formula	system	method	remark	Ea,app (from the gas-phase reactant) [eV]
reaction Rh(EtCp)(cod)* → Rh(EtCp)* + cod* on Rh(211) precovered with 7.9 O per nm²	1.78 nm² cell, cod: 1,5-cyclooctadiene	RPBE//rev-vdW-DF2	the layer rearranges into a higher form than its reference, and a lower one may exist; DFT didn't follow the whole path	2.39
reaction MoH2Cp2* → MoH2(Cp)* + (Cp)* on Mo(321) precovered with 1.8 (Cp) per nm²	surface cell area 1.67 nm²	rev-vdW-DF2	this method missed its lab check on clean surfaces' barriers; the barrier may be far too high, as the path may not begin at the reactant's lowest pose; any barrier to entering the layer is left out	-2.84